With r²SCAN, we obtain for K₈Ni₂Mo₃O₁₆ (C2, No. 5) a ρ_calc of 2.90 g cm⁻³, an E_hull (compound itself excluded from the hull) of 46 meV per atom and a cohesive energy (E_coh) of 4.68 eV atom⁻¹.
With r²SCAN, we obtain for Rb4RhO5 (I4) a largest local moment of 1.12 Bohr magnetons, a μ0M of 0.00 T and an energy of the lowest non-ferromagnetic order relative to the ferromagnetic state of -5.5 meV per magnetic atom.
With HSE, we obtain for Be₂(PO₄)F (P2₁, No. 4) a computed direct gap Eg^dir of 8.64 eV.
With r2SCAN+U, we obtain for ZnMnO₃ (R3c, No. 161) a magnetization M of 0.60 Bohr magnetons per atom.
Calculations on Rb₂AgCrCl₆ (P-3m1, No. 164) with r2SCAN+U yield a volume per atom of 28.2 Å³/atom.
Calculations on Na₂NiSe₂ (Cmc2₁, No. 36) with r²SCAN yield a ρ_calc of 4.11 g cm⁻³, an E_hull (compound itself excluded from the hull) of 14 meV per atom and a cohesive energy (E_coh) of 3.25 eV atom⁻¹.
With r²SCAN, we obtain for ThUPdPt₅ (P4/mmm, No. 123) a formation energy from the elements of -0.97 eV atom⁻¹.
With GGA-PBE, we obtain for Rb₂Mn₅S₆ (F222, No. 22) a formation energy from the elements of -0.87 eV atom⁻¹.
With HSEsol, we obtain for Na₂Li₂BaTe₃ (P4mm, No. 99) a magnetization M of 0.00 Bohr magnetons per atom.
With r2SCAN+rVV10, we obtain for TlAl₃TeO₈ (R-3m, No. 166) a bulk modulus of 63 GPa.
Calculations on dihafnium sulfide (P6₃/mmc, No. 194) with HSE06+D3 yield a computed VBM–CBM gap of 0.00 eV.
With GW (G₀W₀@r2SCAN), we obtain for double perovskite Ba₂LuNbO₆ a computed VBM–CBM gap of 4.91 eV.
Calculations on Zr3Pd3Bi4 (I-43d) with r2SCAN+rVV10 yield a formation energy from the elements of -0.51 eV atom⁻¹.
Calculations on NaLiCoS₂ (P3m1, No. 156) with r2SCAN+rVV10 yield a formation energy from the elements of -1.04 eV atom⁻¹.
With r²SCAN, we obtain for Cs₂CrH₅ (P4/mmm, No. 123) a ρ_calc of 3.21 g cm⁻³, an E_hull (compound itself excluded from the hull) of 10 meV per atom and a cohesive energy (E_coh) of 2.29 eV atom⁻¹.
Calculations on molybdenum pentachloride (C2/m, No. 12) with GGA-PBE yield a magnetization M of 0.17 Bohr magnetons per atom.